DFT results

r2SCAN predicts that AgAlCaGa2 (I-4m2, No. 119) has a Ca 3d projected DOS at the Fermi level (states/eV per Ca atom) of 0.32, an Ag 4d projected DOS at the Fermi level (states/eV per Ag atom) of 0.087, a Ga 4s projected DOS at the Fermi level (states/eV per Ga atom) of 0.026, a Ga 4p projected DOS at the Fermi level (states/eV per Ga atom) of 0.47 and an Al 3p projected DOS at the Fermi level (states/eV per Al atom) of 0.24.
r2SCAN with spin–orbit coupling predicts that As2KMg2Rb (P4mm, No. 99) has a r2SCAN gap with SOC of 1.66 eV.
r2SCAN predicts that AgLaPd (Pnma, No. 62) has a main component Vzz of the EFG tensor at La of -4.49 ×10²¹ V/m², a La quadrupolar asymmetry parameter ηQ of 0.61, a magnitude of the La quadrupole coupling constant of 22.3 MHz, a frequency of the uppermost La NQR line of 4.60 MHz, a main component Vzz of the EFG tensor at Pd of -11.5 ×10²¹ V/m² and a Pd quadrupolar asymmetry parameter ηQ of 0.83.
r2SCAN predicts that AlLaSn2 (P4/mmm, No. 123) has a L* value of 86, an a* (CIELAB colour) of 1, a color parameter b* of 2 and a C* of 3.
r2SCAN predicts that CaF6MgSr (P-31c, No. 163) has a main component Vzz of the EFG tensor at F of 2.34 ×10²¹ V/m² and a F quadrupolar asymmetry parameter ηQ of 0.98.
r2SCAN+rVV10 shifted to the HSE06 gap predicts that Tl4InCl5 (I4) has a lowest photon energy with direct absorption coefficient α_dir ≥ 1 μm⁻¹ of 2.83 eV, a calculated onset–gap separation (E_onset − E_gap) of 0.00 eV, a lowest photon energy with direct absorption coefficient α_dir ≥ 10 μm⁻¹ of 3.50 eV, a linear absorption coefficient (direct transitions, 589 nm) of 0.00 per μm and an ideal solar cell efficiency for a 0.5 μm thick absorber with direct absorption only of 6.6 %.
r2SCAN+U+rVV10 predicts that CuNpCl6 (C2/m) has a main component Vzz of the EFG tensor at Cu of -14.4 ×10²¹ V/m², a Cu quadrupolar asymmetry parameter ηQ of 0.05, a magnitude of the Cu quadrupole coupling constant of 76.5 MHz and a frequency of the uppermost Cu NQR line of 38.3 MHz.
r2SCAN predicts that Sr2IrPt3Ga4 (P-4m2) has a main component Vzz of the EFG tensor at Sr of 1.25 ×10²¹ V/m², a Sr quadrupolar asymmetry parameter ηQ of 0.72, a magnitude of the Sr quadrupole coupling constant of 9.19 MHz and a frequency of the uppermost Sr NQR line of 1.46 MHz.